compound  method  normalized volume derivative of the magnetic moment, (V/M)(dM/dV)  bulk modulus (K) [GPa]
shandite Rh$_{3}$Sn$_{2}$S$_{2}$  r2SCAN  3.89  117